At the r2SCAN on HSE06 geometries level, a S–Cu defect pair (S_O–Cu_i) in m-hafnium oxide (charge +2, spin 1/2, on the O site with 3 Hf at a mean 2.08 Å, about C1 symmetry, nucleus: O with 1 Cu at 1.91 Å and 3 Hf at 2.16 to 2.20 Å, 1.91 Å from the atom with the most spin) shows a ¹⁷O quadrupole coupling constant of -3.55 MHz and a Voronoi atomic spin population ρ of 0.120 electrons.
At the r2SCAN meta-GGA level, Si on In's site next to interstitial O in bixbyite In2O3 in Ia-3 (charge +2, C1 symmetry, local vibrational mode: the 5th highest of 5, in a phonon gap) (remark: may lie within the host's longitudinal optical band) shows a modal KE fraction (O neighbour, 1.93 Å from defect Si) of 0.03 and a squared amplitude of the normalized mass-weighted eigenvector on one O atom at a distance of 1.37 Å from the defect O of 0.03.
According to PBEsol on HSE06 geometries, a Mg–Mn defect pair (MgGa–MnGa) in alpha-gallium nitride (charge 0, spin 3/2, about Cs symmetry, nucleus: Ga with 4 N at 1.90 to 2.01 Å, 3.23 Å from the atom with the most spin, mean of 2 alike) has a ⁶⁹Ga nuclear quadrupole coupling eQV_zz/h of 17.7 MHz and a Voronoi atomic spin population ρ of 0.013 electrons.
At the r2SCAN meta-GGA level, N_i near the SiO2/Si3N4 interface (5.9 Å into the amorphous Si3N4 from interface 1, bonded to 3 Si at charge +1, bonded to 3 Si at charge -1, Fermi level at the VBM of amorphous Si3N4, against N2 molecules) (remark: one site in one model; not checked against measurements) shows a formation energy, charge state 0 of 1.59 eV and a formation energy, charge state -1 of 2.55 eV.
At the LAK with a full core hole on r2SCAN geometries level, an O atom (neighbours Ga at 1.86 Å (which has 4 O), Zn at 2.05 Å (5 O), Ga at 2.06 Å (3 O), In at 2.36 Å (5 O); 2.63 Å from the defect) at an O vacancy (charge 0; the missing O was bonded to 2 In, 1 Ga and 1 Zn; nearest metals Ga at 1.5 Å, Zn at 2.2 Å, In at 2.3 Å, In at 2.8 Å and Ga at 3.3 Å) in amorphous InGaZnO4 (cooled at 270 K/ps) (1 eV broadening, energy scale calibrated to ZnO's measured peak) (remark: not checked against measurements; a learned potential made the glass) shows a peak absorption cross section at the oxygen K edge (1st peak out of 2) of 0.99 Mb and a σ_peak (O K-edge, 2nd of 2 peaks) of 0.65 Mb.
According to HSE06 on r2SCAN+rVV10 geometries, (Mg, W) co-doped anatase TiO2 (1 Mg_Ti + 1 W_Ti in 16 f.u.) (lowest arrangement found, stress-free) (remark: the same calculation in r2SCAN+rVV10 missed its lab check; these methods wrongly put other TiO2 phases below rutile) has a total-energy difference (this phase minus rutile) of -59.1 meV per formula unit.
At the optB88-vdW//rev-vdW-DF2 level, the reaction Ir(CH2CHCHCH2)(Cp)* → Ir(CH2CHCHCH2)* + (Cp)* on Ir(111) precovered with 5.6 NH per nm² (1.61 nm² cell) (remark: the same calculation in rev-vdW-DF2 missed its lab check on clean surfaces' barriers; the layer rearranges into a lower form than its reference; the layer has a lower arrangement that the search missed; counts from the reactant's rearranged layer; the top may be too high, as its layer is in a higher form than the reactant's; the search may have missed a lower arrangement of the layer; DFT didn't follow the whole path) shows an activation barrier relative to the adsorbed reactant of 2.27 eV.
At the r2SCAN meta-GGA level, a N–S defect pair (NO–SO) in β-gallium oxide in C2/m (charge +3, at a 3-fold site of O, C1 symmetry, atom: the defect's N, with 1 S and 3 Ga as neighbours) shows a largest principal self-force constant with all other atoms frozen of 30.8 eV/Å², an on-site force constant along the intermediate principal axis (all other atoms fixed) of 18.8 eV/Å² and an on-site force constant along the softest direction (all other atoms fixed) of 10.5 eV/Å².
According to r2SCAN meta-GGA, interstitial H near the interface of nitrided SiO2 on Si(110) (5.1 Å into the amorphous SiO2 from interface 2, bonded to 1 O at charge +1, bonded to 1 Si at charge -1) (remark: one site in one model; its depth differs with its charge; the same calculation in HSE06 missed its lab check) has a thermodynamic transition level ε(+1/-1) relative to the Si valence band maximum of 0.43 eV.
According to HSE06 ΔSCF on r2SCAN geometries, an O atom (neighbours Ga at 1.91 Å (which has 4 O), Zn at 2.00 Å (3 O), In at 2.13 Å (5 O); 2.35 Å from the defect) at an O vacancy with one H 3.7 Å away (charge -1; as H on metal; the missing O was bonded to 1 In, 1 Ga and 2 Zn; the metals nearest to the vacant site are Zn at 1.6 Å, In at 2.0 Å, In at 2.2 Å, Zn at 2.3 Å and Ga at 3.0 Å) in amorphous oxide with a metal composition of In:Ga:Zn = 4:2:3 (remark: not checked against measurements; a learned potential made the glass; it may ionize in a larger cell; metals trap two of the electrons, and in HSE06 such forms are almost never as stable as charge +1; without the cell's charged background, about 0.2 eV higher per unit of positive charge) has an O 1s core-level binding energy shift relative to the O average in the defect-free film of -0.38 eV.
At the r2SCAN on r2SCAN+rVV10 geometries level, an O atom (in HO2; bonded to O, and to Ti of the surface; accepting an H bond from O) of the adsorbed product of the step OH* + H2O2 → OOH* + H2O on TiO2(001) (anatase, hydroxylated, terminal OH at 4.7 nm⁻²) (coverage 0.78 per nm²) (remark: the real surface's full reconstruction is left out; the product may have lower forms; less sure, as electrons probably drifted into a level that the hole pulls down) shows a Bader atomic charge q(O) in the core-hole final state, hole charge counted of -0.26 e and a number of electrons gained by the adsorbate on core-hole formation from Bader analysis, which overestimates the charge transfer of 0.44.
At the r2SCAN+rVV10//rev-vdW-DF2 level, Rh(CH2CHCH2)(CO)2* → Rh(CH2CHCH2)(CO)* + CO* on Rh(211) with 7.5 CO/nm² preadsorbed (1.07 nm² cell) (remark: the same calculation in rev-vdW-DF2 missed its lab check on clean surfaces' barriers; the slab's lower magnetic state isn't used) shows a saddle-point energy with respect to the gaseous reactant of -2.83 eV.
At the r2SCAN+rVV10 level, a surface Pt atom (bonded to 9 Pt, and to Cl of the adsorbate; level with the adsorbate-free surface's top heavy atom; one of 4 alike) beside the adsorbed product of the step WCl5 → WCl4* + Cl* on adsorbate-free Pt(111) (coverage 0.94 per nm²) (remark: the program warned about the relaxation's electronic state; the product may have lower forms) shows a Pt-Pt bond length (min) of 2.67 Å, a longest Pt-Pt bond distance of 3.01 Å and a length of the Pt-Cl bond to the adsorbed species of 2.46 Å.
At the ωB97M-V/C-PCM//B3LYP-D4 level, aqueous-phase Si–N bond scission in the SiCN cluster model Si(CH3)(NH2)2-NHSiH3 by HO2⁻ without O–O cleavage in the anion (3 further explicit waters, etchant at 1 mol/L, associative path) (remark: this method missed its lab check; ωB97M-V's Si-N barriers are far below those from measured etch rates) shows a Gibbs free energy barrier at 25 °C (largest rise from the reactants or any preceding minimum) of 72.3 kJ mol⁻¹ and a common logarithm of the transition-state theory (TST) rate per bond per second in 1 molar etchant at 25 °C of 0.1.
According to HSE06 ΔSCF on r2SCAN geometries, a Ga atom (with a share of the trapped electrons; neighbours O at 1.89, 2.05 and 2.08 Å; H at 2.08 Å; nearest metal Ga at 2.77 Å; 1.44 Å from the defect) at an O vacancy holding one H (charge -1; as H on metal; the missing O was bonded to 4 Ga; nearest metals Ga at 1.4 Å, Ga at 1.8 Å, Ga at 2.3 Å, Ga at 2.5 Å and Ga at 3.3 Å) in amorphous InGaO_x (In/Ga = 1/5) (remark: not checked against measurements; a learned potential made the glass; it may ionize in a larger cell; metals trap two of the electrons, and in HSE06 such forms are almost never as stable as charge +1; without the cell's charged background, about 0.2 eV higher per unit of positive charge) has a Ga 2p core-level binding energy shift relative to the Ga average in the defect-free film of -0.86 eV.
According to HSE06 ΔSCF on r2SCAN geometries, a Zn atom (with a share of the trapped electrons; neighbours O at 1.94, 1.98 and 2.02 Å; nearest metal Zn at 2.42 Å; 2.9 Å from the defect) at an O vacancy holding one H (charge -1; as H on metal; the missing O was bonded to 3 In and 2 Zn; nearest metals In at 1.8 Å, Zn at 2.1 Å, In at 2.3 Å, In at 2.8 Å and Zn at 2.9 Å) in amorphous InZnO_x (In/Zn = 1/2) (remark: not checked against measurements; a learned potential made the glass; it may ionize in a larger cell; metals trap two of the electrons, and in HSE06 such forms are almost never as stable as charge +1; without the cell's charged background, about 0.2 eV higher per unit of positive charge) has a Zn 2p core-level binding energy shift relative to the Zn average in the defect-free film of -0.16 eV.
At the LAK on r2SCAN geometries level, an In atom (bonded to 6 O at 2.13 to 2.35 Å) in amorphous InGaO_x (In/Ga = 3/1) (defect-free, quenched sample 8) (remark: such values missed their lab check, which had only other elements; a learned potential made the glass) shows a nuclear quadrupole interaction constant C_Q(¹¹⁵In) of 144 MHz.
According to LAK on r2SCAN geometries, an In atom (bonded to 6 O; 3.76 Å from the defect) at an O vacancy with one H 3.9 Å away (charge -1; as H on metal; the missing O was bonded to 2 Ga and 1 Zn; the metals nearest to the vacant site are Ga at 1.3 Å, Ga at 2.1 Å, In at 2.1 Å, Ga at 3.3 Å and Ga at 3.4 Å) in amorphous oxide with a metal composition of In:Ga:Zn = 1:2:1 (remark: such values missed their lab check, which had only other elements; a learned potential made the glass; metals trap two of the electrons, and in HSE06 such forms are almost never as stable as charge +1) has a nuclear quadrupole interaction constant C_Q(¹¹⁵In) of 223 MHz.
According to r2SCAN ΔSCF on r2SCAN+rVV10 geometries, a Cl atom (bonded to Ta; Cl-Ta 2.30 Å) of intact adsorbed TaCl5 on bare (100)-oriented silicon surface with asymmetric dimers in a primitive (2×2) pattern (coverage 0.85 per nm²) (remark: not checked against measurements; partly dissociated, with a bond stretched by over 18%; at best metastable, as a reacted form is lower; less sure, as electrons probably drifted into a level that the hole pulls down; a charge-transfer final state, so the main line may lie higher) has a Cl 2p3/2 CLS relative to gas-phase TaCl5 (Cl bonded to Ta, averaged over 5 atoms) of -1.77 eV and a chlorine 2p3/2 shift, final-state (screening) part, relative to Cl bonded to Ta in gaseous TaCl5, averaged over 5 such atoms of -1.97 eV.
At the r2SCAN+rVV10 level, a single W adatom on bare NiAl(110) shows an adatom–Ni bond length (shortest) at the most stable site of 2.27 Å, an adsorption height at the most stable site, measured from the clean surface's topmost atom of 1.40 Å, a net atomic charge from Bader analysis at the most stable site of -0.73 e and an adatom local spin magnetic moment, magnitude, by Hirshfeld analysis at the energetically most favourable site of 0.40 μ_B.
According to r2SCAN+rVV10//rev-vdW-DF2, the reaction Al(iPr-amd)(CH3)2* → Al(iPr-amd)(CH3)* + CH3* on Al/Cu-terminated η2-CuAl(001) (axes b < c < a) (iPr-amd: N,N'-diisopropylacetamidinate) (remark: the same calculation in rev-vdW-DF2 missed its lab check) has an activation barrier relative to the adsorbed reactant of 0.06 eV and a saddle-point energy with respect to the gaseous reactant of -1.25 eV.
According to r2SCAN+rVV10, the reaction Hf* + 4 F* + 3 SiH4(g) → Hf vacancy + HfH3F(g) + 3 SiH3F(g) at a top Hf atom (originally bonded to 6 F; already out on the surface, 6.3 Å from its lattice site) on fluorinated (-111) facet of m-HfO2 carrying 18.3 F per square nanometre (in a rebuilt form of the surface, 1.31 nm² cell) (remark: this method missed its lab check on which materials etch; the surface has many rebuilt forms, and lower ones may exist; the surface is metastable, as it has a lower form) has an overall reaction energy, normalised to the number of atoms removed of 6.12 eV.
According to HSE06 hybrid DFT, an O vacancy near the interface of orthorhombic HfO2(100) on amorphous SiO2 (3.0 Å into the orthorhombic HfO2 from interface 2, at a site bonded to 4 Hf) (remark: one site in one model; this method missed its lab check) has an A_iso(177Hf) of the atom with the highest spin population, q = +1 of 105.2 MHz.
According to binary-encounter-Bethe (BEB) theory on G0W0 levels//ωB97X-D3(BJ), gaseous GaMe(AsH3) (name: (arsine)(methyl)gallium) (remark: not checked against measurements) has a total electron-impact ionization cross section at 50 eV of 12.6 Å², a total electron-impact ionization cross section at 70 eV of 12.8 Å², a total electron-impact ionization cross section at 100 eV of 12.0 Å², a total electron-impact ionization cross section at 200 eV of 9.21 Å², a total electron-impact ionization cross section at 500 eV of 5.42 Å² and a total electron-impact ionization cross section at 1000 eV of 3.34 Å².
According to r2SCAN meta-GGA, an Rh atom inserted into amorphous TiSi2O6 (charge +1, mean over cells) (remark: not checked against measurements; a learned potential made the glass) has an overall barrier to travel 10 Å from the most stable position of 1.27 eV.
According to harmonic transition-state theory on optB88-vdW//rev-vdW-DF2, the reaction Al(iPr-amd)(CH3)2* → Al(CH3)2* + iPr-amd* on Al-terminated θ-CuAl2(001) (iPr-amd: N,N'-diisopropylacetamidinate) (remark: the same calculation in rev-vdW-DF2 missed its lab check on barriers) has a log10 of the reactive sticking probability at 300 °C of -0.4.
At the r2SCAN+rVV10 level, a single Co adatom on monolayer h-BN under 1.5% of biaxial tension (remark: this method missed its lab check on barriers) shows an activation energy for adatom hopping along the easiest direction of 0.144 eV.
At the PBEsol on r2SCAN geometries level, vacancy-assisted Li migration in platinum dialuminide in Fm-3m (on Al's site, paired with a vacancy of Al) (remark: the same calculation in r2SCAN missed its lab check) shows an E_a for diffusion at constant c_v of 0.91 eV.
According to CCSD(T)//ωB97X-D3(BJ), the gas-phase dissociative electron attachment e⁻ + GeEt4 → GeEt3 + C2H5⁻ (remark: not checked against measurements) has a thermochemical onset at 0 K of 3.57 eV.
At the BEEF-vdW on rescaled rev-vdW-DF2 geometries level, subsurface F_i in Nb(110) (1.6 F atoms/nm², most stable site 2.15 to 4.3 Å deep) (remark: the same calculation in rev-vdW-DF2 missed its lab check on pure metals) shows a ΔE_abs = E(host + F) + ½ E(H2, gas) − E(host) − E(HF, gas) of 0.97 eV and an energy relative to the adsorbed state F* of 2.97 eV.
At the r2SCAN on r2SCAN+rVV10 geometries level, intact adsorbed SiH2Cl2 on bare amorphous Al2O3 (coverage 0.90 per nm²) (remark: one small patch, and a learned potential made the glass; at best metastable, as a reacted form is lower) shows a ΔVL on adsorption with respect to the adsorbate-free substrate of -0.44 eV.
At the RPBE on r2SCAN geometries level, migration of the Y_Ti–Va_Ti pair in Ti2CN in I4_1/amd (an ordered alloy) (remark: the same calculation in r2SCAN missed its lab check; diffusion in real samples may be far faster) shows an E_a for diffusion, equilibrium c_v, vs. bulk Ti of 9.15 eV.